First-principles data

At the r2SCAN meta-GGA level, SrIrGe (P-6m2) shows a ħω_p (intraband, unscreened) of 5.26 eV, a minimum Drude plasma frequency over polarization directions of 2.27 eV, a first (lowest) plasmon energy of 4.59 eV, a spectral width of the transmission window above the plasmon of 0.00 eV, a plasmonic FOM (−Re ε/Im ε) at 633 nm of 0.22 and a solar absorptance of an opaque sample of 45 %.
At the r2SCAN meta-GGA level, Li₂Cr₃PaN₆ (#12) shows an average Bader volume of Li of 3.0 Å^3, an average Bader volume of Cr of 7.6 Å^3, an average Bader volume of Pa of 15.6 Å^3 and an average Bader volume of N of 12.2 Å^3.